## monoclinic HfO2 (space group P21/c), N on O's site next to Sr on Hf's site, charge +2, spin 1/2, on the O site with 3 Hf at a mean 2.08 Å, about C1 symmetry, nucleus: Hf with 7 O at 2.05 to 2.25 Å and 1 N at 2.91 Å, 2.91 Å from the atom with the most spin
DD-PBE0 on HSE06 geometries results
net spin on the atom (in its Voronoi cell): 0.006 electrons

## 4H-silicon carbide, pair made of a substitutional vanadium impurity at the silicon site and a vacancy on the carbon sublattice, 4H polytype, charge 0, spin 1/2, on the hexagonal site of C and the hexagonal site of Si, about Cs symmetry, nucleus: Si with 3 C at 1.88 to 1.93 Å, 2.72 Å from the atom with the most spin
PBEsol on HSE06 geometries results
net spin on the atom (in its Voronoi cell): -0.052 electrons